W₁₁Na₄Si₁₈ in I4/mmm, no. 139 by r2SCAN+rVV10 → ΔE_f -0.21 eV per atom
Tc₂RhO₆ in P-31m, no. 162 by r2SCAN meta-GGA → net spin moment 0.00 μ_B/atom
TiHf₂Ge₂ in P4/mbm, no. 127 by r2SCAN meta-GGA → bulk modulus B 141 GPa
NbCrYCaO₆ in Pc, no. 7 by r2SCAN meta-GGA → largest atomic magnetic moment 2.42 μ_B, magnetization 0.00 T, E(lowest non-FM order) − E(FM) -32 meV per magnetic atom
Mg₄PoSe₃ in Pmn2₁, no. 31 by r2SCAN+rVV10 → volume 28.3 Å³ per atom
Bi₁₈Zr₂₇CsN₁₈ in P3m1, no. 156 by r2SCAN meta-GGA → ΔE_f -1.18 eV per atom
NaGdOs3Si3 in P4/nmm by r2SCAN meta-GGA → ΔE_f -0.48 eV per atom
AgYF₄(2-1-11) in P3, no. 143 by r2SCAN meta-GGA → specific surface energy 0.64 J/m²
Ta₂KRbTe₂O₁₂ in P312, no. 149 by HSE06 hybrid DFT → volume 16.6 Å³ per atom
Zn2W3O8 in P63mc by r2SCAN meta-GGA → volume 11.1 Å³ per atom
AlY₄N₃ in P6₃/mmc, no. 194 by r2SCAN meta-GGA → surface energy γ of the lowest-energy face in its most stable termination 1.64 J/m², work function Φ for the most stable facet and termination 4.28 eV
AlAg₂LaS₄ in I222, no. 23 by HSE06 hybrid DFT → ΔE_f -1.19 eV per atom
Ni₁₆Ta₆Ge₃Si₄ in I4/mmm, no. 139, carbon interstitial (Cᵢ) by r2SCAN meta-GGA → binding energy of an extra carbon atom to the host lattice 2.31 eV, ΔV_rel(C_i) 1.0 Å^3, change in total magnetic moment of the cell on adding one C atom 0.95 μ_B
V₄₀Rb₂Sb₁₁Se₄Br₂ in Imm2, no. 44 by r2SCAN+rVV10 → density ρ 6.66 g/cm^3, formation energy with respect to competing phases 74 meV atom⁻¹, E_coh per atom 4.56 eV per atom, density of states at the Fermi energy 0.44 per eV per atom
CeTe₂O₆ in Pbcn, no. 60 by r2SCAN meta-GGA → bulk modulus B 44 GPa
Rb3Sc8S12 in P2/m, no spin by r2SCAN+rVV10 → ΔE_f -2.10 eV per atom